Calculated properties

Mg2HfZr3N6 in P-1, #2 | r2SCAN meta-GGA | least plasma energy over polarisations: 4.04 eV | ratio of the second-greatest to the greatest of the three principal plasma energies: 0.95 | share of sunlight that a flat surface absorbs: 47 % | transmittance of daylight through a film 200 nm thick: 7 % | plasmonic quality −ε1/ε2 at 555 nm: 0.00 | reflectance at 555 nm: 10 %